At the DD-PBE0 on HSE06 geometries level, the Co-Al pair (Co_i–Al_Si) in diamond cubic silicon (space group Fd-3m) (charge 0, spin 1, about C3v symmetry, nucleus: Co with 1 Al at 2.42 Å and 9 Si at 2.47 to 2.77 Å, part of the defect and with the most spin) shows a net spin on the atom (in its Voronoi cell) of 1.576 electrons.
According to HSE, a Hf vacancy defect (Vac_Hf) in hafnon (hafnium silicate) (charge -1, spin 1/2, about C1 symmetry, nucleus: Si with 4 O at 1.61 to 1.69 Å, 1.69 Å from the atom with the most spin) (remark: this charge is never the stable one) has a net spin on the atom (in its Voronoi cell) of -0.004 electrons, a net s spin on the atom (in its PAW sphere) of -0.004 electrons, a net p spin on the atom (in its PAW sphere) of -0.009 electrons and a net d spin on the atom (in its PAW sphere) of 0.003 electrons.
At the PBEsol on HSE06 geometries level, a Sn-on-Hf substitution (Sn_Hf) in monoclinic hafnium oxide (charge -1, spin 1/2, about C1 symmetry, nucleus: Hf with 7 O at 2.06 to 2.23 Å, 4.0 Å from the atom with the most spin, mean of 2 alike) (remark: this charge is never the stable one) shows a net spin on the atom (in its Voronoi cell) of 0.012 electrons.
At the PBEsol on HSE06 geometries level, Al on Si's site next to C on N's site in β-Si3N4 (space group P63/m) (charge +1, spin 1/2, on the N site with 3 Si at a mean 1.73 Å, about C1 symmetry, nucleus: Si with 4 N at 1.70 to 1.90 Å, 2.72 Å from the atom with the most spin) shows a net spin on the atom (in its Voronoi cell) of 0.009 electrons.
According to DD-PBE0 on HSE06 geometries, C on O's site next to a vacancy of O in HfZrO4 (space group Pc) (polar orthorhombic phase, Hf and Zr in alternate (001) planes, charge -1, spin 1/2, on the O site with 1 Hf and 2 Zr at a mean 2.11 Å and the O site with 2 Hf and 2 Zr at a mean 2.19 Å, about C1 symmetry, nucleus: Hf with 6 O at 2.09 to 2.29 Å and 1 C at 2.15 Å, 6.14 Å from the atom with the most spin) (remark: this charge is never the stable one) has a net spin on the atom (in its Voronoi cell) of 0.018 electrons.
According to r²SCAN on HSE06 geometries, the C-Al pair (C_i–Al_Si) in 4H-silicon carbide (space group P63mc) (4H polytype, charge 0, spin 1/2, on the quasi-cubic site of Si, about Cs symmetry, nucleus: Si with 4 C at 1.80 to 1.86 Å, 1.8 Å from the atom with the most spin, mean of 2 alike) has a net spin on the atom (in its Voronoi cell) of 0.054 electrons.
According to DD-PBE0 on HSE06 geometries, interstitial Si in zinc-blende SiGe (space group F-43m) (an ordered alloy, charge -1, spin 1/2, about C1 symmetry, nucleus: Si with 1 Si at 2.35 Å and 3 Ge at 2.41 Å, 4.34 Å from the atom with the most spin) (remark: the state is in doubt; probably depends on the cell's size) has a net spin on the atom (in its Voronoi cell) of 0.034 electrons.
According to PBEsol on HSE06 geometries, a Ga self-interstitial (Ga_i) in 3C-gallium phosphide (charge +2, spin 1/2, about Td symmetry, nucleus: P with 4 Ga at 2.34 to 2.37 Å, 5.96 Å from the atom with the most spin, mean of 12 alike) has a net spin on the atom (in its Voronoi cell) of 0.010 electrons.